{"compound": "bare W(110)", "system": "surface W atom (bonded to 10 W, and to 2 C and Mo of the adsorbate; 0.1 Å above the adsorbate-free surface's top heavy atom) beside reacted Mo(CO)6 (split into C5MoO5 (on W) and CO (on W)), coverage 0.88 per nm²", "method": "PBEsol ΔSCF on r²SCAN+rVV10 geometries", "remark": "its lab check passed, but had no case like this; other products may be lower", "core-level W 4f7/2 binding energy (from the Fermi level, calibrated to one measured line) [eV]": 31.20, "core-level W 4f7/2 binding-energy shift (relative to the substrate's own line) [eV]": -0.19}